Compound  Space group  Functional  Result
hexagonal magnesium rhodium silicide (Mg2RhSi)  P63/mmc  DFT (r2SCAN)  field gradient Vzz (Si) 6.92 ×10²¹ V/m²; field gradient's asymmetry (Si) 0.00
orthorhombic CaIrAl intermetallic  Pbcm  DFT (r2SCAN)  field gradient Vzz (Ca) -3.31 ×10²¹ V/m²; field gradient's asymmetry (Ca) 0.75; quadrupole coupling size (Ca) 3.27 MHz; highest NQR line (Ca) 0.658 MHz; field gradient Vzz (Al) -2.97 ×10²¹ V/m²; field gradient's asymmetry (Al) 0.75
orthorhombic potassium silver arsenide (K2AgAs)  Cmcm  r²SCAN+rVV10  field gradient Vzz (K) -1.16 ×10²¹ V/m²; field gradient's asymmetry (K) 0.14; quadrupole coupling size (K) 1.69 MHz; highest NQR line (K) 0.849 MHz; field gradient Vzz (Ag) -20.5 ×10²¹ V/m²; field gradient's asymmetry (Ag) 0.21
trigonal strontium bismuth rhodium oxide (SrBiRhO6)  P-31c  DFT (r2SCAN)  field gradient Vzz (Sr) -3.58 ×10²¹ V/m²; field gradient's asymmetry (Sr) 0.13; quadrupole coupling size (Sr) 26.4 MHz; highest NQR line (Sr) 4.39 MHz; field gradient Vzz (Bi) 17.6 ×10²¹ V/m²; field gradient's asymmetry (Bi) 0.18
MgCoSi2O6 orthopyroxene  -  r²SCAN+U  field gradient Vzz (Mg) -0.54 ×10²¹ V/m²; field gradient's asymmetry (Mg) 0.88; quadrupole coupling size (Mg) 2.60 MHz; highest NQR line (Mg) 0.701 MHz; field gradient Vzz (Co) 8.96 ×10²¹ V/m²; field gradient's asymmetry (Co) 0.23
Cs2KTlO3  C2/m  r²SCAN+rVV10  field gradient Vzz (K) 3.03 ×10²¹ V/m²; field gradient's asymmetry (K) 0.78; quadrupole coupling size (K) 4.42 MHz; highest NQR line (K) 2.42 MHz; field gradient Vzz (Tl) 30.9 ×10²¹ V/m²; field gradient's asymmetry (Tl) 0.29
monoclinic rubidium barium protactinium sulfide (Rb3Ba2PaS6)  C2/m  r²SCAN+rVV10  field gradient Vzz (Ba) 8.15 ×10²¹ V/m²; field gradient's asymmetry (Ba) 0.04; quadrupole coupling size (Ba) 46.5 MHz; highest NQR line (Ba) 23.3 MHz; field gradient Vzz (Pa) 3.56 ×10²¹ V/m²; field gradient's asymmetry (Pa) 0.37
hexagonal ScAgIn intermetallic  P63/mmc  DFT (r2SCAN)  field gradient Vzz (In) 18.1 ×10²¹ V/m²; field gradient's asymmetry (In) 0.00; quadrupole coupling size (In) 339 MHz; highest NQR line (In) 56.5 MHz
rhombohedral silver zinc fluoride (AgZnF3)  R-3  DFT (r2SCAN)  field gradient Vzz (Ag) -1.54 ×10²¹ V/m²; field gradient's asymmetry (Ag) 0.00; field gradient Vzz (Zn) 0.53 ×10²¹ V/m²; field gradient's asymmetry (Zn) 0.00; quadrupole coupling size (Zn) 1.56 MHz; highest NQR line (Zn) 0.469 MHz
BaHo2ZnO5  Pnma  DFT (r2SCAN)  field gradient Vzz (Ba) 11.4 ×10²¹ V/m²; field gradient's asymmetry (Ba) 0.11; quadrupole coupling size (Ba) 65.2 MHz; highest NQR line (Ba) 32.7 MHz; field gradient Vzz (Zn) 4.67 ×10²¹ V/m²; field gradient's asymmetry (Zn) 0.11
rhombohedral Sc4Rh2CuIn intermetallic  R-3m  DFT (r2SCAN)  field gradient Vzz (Rh) -0.24 ×10²¹ V/m²; field gradient's asymmetry (Rh) 0.00; field gradient Vzz (Cu) 0.86 ×10²¹ V/m²; field gradient's asymmetry (Cu) 0.00; quadrupole coupling size (Cu) 4.56 MHz; highest NQR line (Cu) 2.28 MHz
tetragonal Na2TlSbS4  P-421c  r²SCAN+rVV10  field gradient Vzz (Sb) 1.10 ×10²¹ V/m²; field gradient's asymmetry (Sb) 0.00; quadrupole coupling size (Sb) 14.4 MHz; highest NQR line (Sb) 4.31 MHz; field gradient Vzz (S) 18.9 ×10²¹ V/m²; field gradient's asymmetry (S) 0.17
tetragonal LaY2Pd2 intermetallic  P4/mbm  DFT (r2SCAN)  field gradient Vzz (Pd) -6.85 ×10²¹ V/m²; field gradient's asymmetry (Pd) 0.86; quadrupole coupling size (Pd) 109 MHz; highest NQR line (Pd) 29.6 MHz
CuPS  Pnma  DFT (r2SCAN)  field gradient Vzz (Cu) 1.57 ×10²¹ V/m²; field gradient's asymmetry (Cu) 0.26; quadrupole coupling size (Cu) 8.36 MHz; highest NQR line (Cu) 4.23 MHz; field gradient Vzz (P) -8.76 ×10²¹ V/m²; field gradient's asymmetry (P) 0.25
orthorhombic NaBa3Gd3Si6O20  Ama2  DFT (r2SCAN)  field gradient Vzz (Na) -0.74 ×10²¹ V/m²; field gradient's asymmetry (Na) 0.51; quadrupole coupling size (Na) 1.86 MHz; highest NQR line (Na) 0.969 MHz
rhombohedral calcium lead zirconium oxide (Ca2PbZrO6)  R3  DFT (r2SCAN)  field gradient Vzz (Pb) 5.91 ×10²¹ V/m²; field gradient's asymmetry (Pb) 0.00; field gradient Vzz (Zr) 2.49 ×10²¹ V/m²; field gradient's asymmetry (Zr) 0.00; quadrupole coupling size (Zr) 10.6 MHz; highest NQR line (Zr) 3.18 MHz
BaSr8In2  C2/m  DFT (r2SCAN)  field gradient Vzz (In) -10.6 ×10²¹ V/m²; field gradient's asymmetry (In) 0.78; quadrupole coupling size (In) 198 MHz; highest NQR line (In) 31.3 MHz
tetragonal barium iridium tin silicide (Ba2Ir2SnSi)  P4mm  r²SCAN+rVV10  field gradient Vzz (Sn) -5.52 ×10²¹ V/m²; field gradient's asymmetry (Sn) 0.00; field gradient Vzz (Si) 1.25 ×10²¹ V/m²; field gradient's asymmetry (Si) 0.00
hexagonal FrKPo2  P-6m2  r²SCAN+rVV10  field gradient Vzz (Fr) -4.72 ×10²¹ V/m²; field gradient's asymmetry (Fr) 0.00; field gradient Vzz (K) 0.22 ×10²¹ V/m²; field gradient's asymmetry (K) 0.00; quadrupole coupling size (K) 0.317 MHz; highest NQR line (K) 0.158 MHz
monoclinic potassium thallium silver fluoride (K2TlAgF6)  P21/c  DFT (r2SCAN)  field gradient Vzz (Ag) -1.63 ×10²¹ V/m²; field gradient's asymmetry (Ag) 0.50
MgRh2Pt  Imma  DFT (r2SCAN)  field gradient Vzz (Mg) 1.04 ×10²¹ V/m²; field gradient's asymmetry (Mg) 0.05; quadrupole coupling size (Mg) 5.00 MHz; highest NQR line (Mg) 1.50 MHz
AgPb2HCl6  P21/c  r²SCAN+rVV10  field gradient Vzz (Ag) 8.96 ×10²¹ V/m²; field gradient's asymmetry (Ag) 0.83; field gradient Vzz (Pb) -5.02 ×10²¹ V/m²; field gradient's asymmetry (Pb) 0.56; field gradient Vzz (H) 0.53 ×10²¹ V/m²; field gradient's asymmetry (H) 0.29
double perovskite Ca2MgTeO6  -  DFT (r2SCAN)  field gradient Vzz (Ca) -2.35 ×10²¹ V/m²; field gradient's asymmetry (Ca) 0.23; quadrupole coupling size (Ca) 2.32 MHz; highest NQR line (Ca) 0.493 MHz; field gradient Vzz (Mg) -0.21 ×10²¹ V/m²; field gradient's asymmetry (Mg) 0.60
orthorhombic BaLaCuTeSeS  Pnma  r²SCAN+rVV10  field gradient Vzz (Ba) 3.95 ×10²¹ V/m²; field gradient's asymmetry (Ba) 0.69; quadrupole coupling size (Ba) 22.5 MHz; highest NQR line (Ba) 12.1 MHz; field gradient Vzz (La) 6.14 ×10²¹ V/m²; field gradient's asymmetry (La) 0.68